thermal ALD of Ru on Ru(0001) from Ru(acac)3, then NH3, then H2, doses: 10 Pa for 2 s then 100 Pa for 10 s then 100 Pa for 10 s, with 5 s purges, acac: acetylacetonate / a mean-field microkinetic model on rev-vdW-DF2 (worse than guessing on published processes) (remark: this model missed its lab check; the model has no sink for the precursor's carbon, so any that stays limits growth; no sign that the precursor is stable; rests on which adsorbates are assumed to crowd each other; the precursor may go on decomposing, so the real window may end far lower; the film may be impure) / maximum deposition temperature within the ALD window, scanned from 50 to 400 °C: 400 °C
thermal ALD of Ir on Ir(111) using Ir(C2H4)2(acac) and H2O, doses: 10 Pa for 2 s then 100 Pa for 10 s, with 5 s purges, acac: acetylacetonate / a mean-field microkinetic model on rev-vdW-DF2 (worse than guessing on published processes) (remark: this model missed its lab check; the model has no sink for the precursor's carbon, so any that stays limits growth; no sign that the precursor is stable; rests on which adsorbates are assumed to crowd each other; the precursor may go on decomposing, so the real window may end far lower; the film may be impure) / maximum deposition temperature within the ALD window, scanned from 50 to 400 °C: 400 °C
thermal ALD of Rh on Rh(211) from Rh(CH2CHCH2)3, then O3, then H2, doses: 10 Pa for 2 s then 100 Pa for 10 s then 100 Pa for 10 s, with 5 s purges / a mean-field microkinetic model on rev-vdW-DF2 (worse than guessing on published processes) (remark: this model missed its lab check; every site acts as a step edge in the model; the precursor already loosens a ligand as it lands; the model has no sink for the precursor's carbon, so any that stays limits growth; no sign that the precursor is stable; the precursor may go on decomposing, so the real window may end far lower; the film may be impure) / maximum deposition temperature within the ALD window, scanned from 50 to 400 °C: 400 °C
thermal ALD process for MoSi2 with MoF5 as the first precursor and Si2H6 as the second reactant on Si-terminated tetragonal MoSi2(112), doses: 10 Pa for 2 s then 100 Pa for 10 s, with 5 s purges / a mean-field microkinetic model on r2SCAN+rVV10//rev-vdW-DF2 (worse than guessing on published processes) (remark: this model missed its lab check; growth from the precursor alone may be false; saturation is unsure, as dense layers rebuild the surface; a dose's limit may be the assumed depth at some temperatures; near this end, growth that counts as self-limited may still rise with the dose) / maximum deposition temperature within the ALD window, scanned from 50 to 400 °C: 400 °C
thermal ALD of CoSi2 on Si-terminated CoSi2(111) from Co(tmeda)Cl2, then SiH4, then H2, doses: 10 Pa for 2 s then 100 Pa for 10 s then 100 Pa for 10 s, with 5 s purges, tmeda: tetramethylethylenediamine / a mean-field microkinetic model on r2SCAN+rVV10//rev-vdW-DF2 (worse than guessing on published processes) (remark: this model missed its lab check; growth from the precursor alone may be false; the precursor already loosens a ligand as it lands; the model has no sink for the precursor's carbon, so any that stays limits growth; no sign that the precursor is stable; some by-products' volatility is assumed; saturation is unsure, as dense layers rebuild the surface; a dose's limit may be the assumed depth at some temperatures) / maximum deposition temperature within the ALD window, scanned from 50 to 400 °C: 400 °C
thermal ALD of RhSi on Si-terminated MnP-type RhSi(011) (axes b < a < c) from RhCp(CO)2, then SiH4, doses: 10 Pa for 2 s then 100 Pa for 10 s, with 5 s purges / a mean-field microkinetic model on optB88-vdW//rev-vdW-DF2 (worse than guessing on published processes) (remark: this model missed its lab check; the model has no sink for the precursor's carbon, so any that stays limits growth; no sign that the precursor is stable) / maximum deposition temperature within the ALD window, scanned from 50 to 400 °C: 400 °C
IrSi growth on Si-terminated IrSi(011) (unit cell with b < a < c) by thermal ALD with IrCl(CO)3 dosed first and SiH3Cl second, doses: 10 Pa for 2 s then 100 Pa for 10 s, with 5 s purges / a mean-field microkinetic model on RPBE//rev-vdW-DF2 (worse than guessing on published processes) (remark: this model missed its lab check; growth from the precursor alone may be false; the model has no sink for the precursor's carbon, so any that stays limits growth; no sign that the precursor is stable; some by-products' volatility is assumed; a dose's limit may be the assumed depth at some temperatures) / maximum deposition temperature within the ALD window, scanned from 50 to 400 °C: 400 °C
three-pulse thermal ALD process for IrAl with IrF6 first, Al(CH3)3 second and H2 third on Al- and Ir-co-terminated IrAl(110), doses: 10 Pa for 2 s then 100 Pa for 10 s then 100 Pa for 10 s, with 5 s purges / a mean-field microkinetic model on rev-vdW-DF2 (worse than guessing on published processes) (remark: this model missed its lab check; some by-products' volatility is assumed; saturation is unsure, as dense layers rebuild the surface; rests on which adsorbates are assumed to crowd each other; the precursor may go on decomposing, so the real window may end far lower; the film may be impure; by-products leave only because the model's crowding weakens their binding; near this end, the outcome rests on a by-product's vapour pressure, which is very unsure) / maximum deposition temperature within the ALD window, scanned from 50 to 400 °C: 375 °C
thermal ALD of Mo on Mo(110) from Mo(CH2CHCHCH2)3, then O2, then CH3OH, doses: 10 Pa for 2 s then 100 Pa for 10 s then 100 Pa for 10 s, with 5 s purges / a mean-field microkinetic model on r2SCAN+rVV10//rev-vdW-DF2 (worse than guessing on published processes) (remark: this model missed its lab check; the precursor already loosens a ligand as it lands; the model has no sink for the precursor's carbon, so any that stays limits growth; no sign that the precursor is stable; saturation is unsure, as dense layers rebuild the surface) / maximum deposition temperature within the ALD window, scanned from 50 to 400 °C: 250 °C
thermal ALD of RuSi on Ru/Si-terminated CsCl-type RuSi(110) from Ru(dmbd)(CO)3, then SiHCl3, then H2, doses: 10 Pa for 2 s then 100 Pa for 10 s then 100 Pa for 10 s, with 5 s purges, dmbd: 2,3-dimethylbutadiene / a mean-field microkinetic model on optB88-vdW//rev-vdW-DF2 (worse than guessing on published processes) (remark: this model missed its lab check; growth from the precursor alone may be false; the model has no sink for the precursor's carbon, so any that stays limits growth; no sign that the precursor is stable; some by-products' volatility is assumed; a dose's limit may be the assumed depth at some temperatures) / maximum deposition temperature within the ALD window, scanned from 50 to 400 °C: 350 °C
thermal ALD of Ni2Si on Ni-terminated δ-Ni2Si(100) (axes b < a < c) from Ni(EtCp)2, then Si2Cl6, then H2, doses: 10 Pa for 2 s then 100 Pa for 10 s then 100 Pa for 10 s, with 5 s purges / a mean-field microkinetic model on r2SCAN+rVV10//rev-vdW-DF2 (worse than guessing on published processes) (remark: this model missed its lab check; growth from the precursor alone may be false; the model has no sink for the precursor's carbon, so any that stays limits growth; no sign that the precursor is stable) / maximum deposition temperature within the ALD window, scanned from 50 to 400 °C: 400 °C
thermal ALD of RhAl on Al/Rh-terminated RhAl(110) from Rh(C2H4)2Cp, then AlI3, then H2, doses: 10 Pa for 2 s then 100 Pa for 10 s then 100 Pa for 10 s, with 5 s purges / a mean-field microkinetic model on rev-vdW-DF2 (worse than guessing on published processes) (remark: this model missed its lab check; the model has no sink for the precursor's carbon, so any that stays limits growth; no sign that the precursor is stable; the precursor may go on decomposing, so the real window may end far lower; the film may be impure; by-products leave only because the model's crowding weakens their binding) / maximum deposition temperature within the ALD window, scanned from 50 to 400 °C: 400 °C